We ran r²SCAN on PdAuSb3 [#6] and found that its atomic volume is 23.6 Å3/atom. We ran r²SCAN on CeSmN2 [#141] and found that its atomic volume is 16.2 Å3/atom. When Li2H3IO6 [#173] is calculated with r2SCAN+rVV10, the atomic volume is 9.0 Å3/atom. When In4Sn3O12 [#2] is calculated with HSE06, the atomic volume is 12.1 Å3/atom.